Computed values

r2SCAN gives GaTa4Si (P4/mcc) a bulk modulus B of 214 GPa.
r²SCAN+rVV10 predicts that AlSe (P63/mmc) has an exfoliation energy per unit area of 14.4 meV Å⁻² and an exfoliation energy per unit area without the van der Waals term of 2.53 meV Å⁻².
r²SCAN+rVV10 gives Y5Te7 (C2/m) a net magnetization of 0.00 μB/atom.
r2SCAN gives SnTe3O8 (Ia-3) an enthalpy of formation of -1.28 eV/atom. Measurements on it find a formation enthalpy of -1613.7 kJ/mol, or -1.3937 eV/atom (cubic, 296 K, Knudsen effusion mass spectrometry).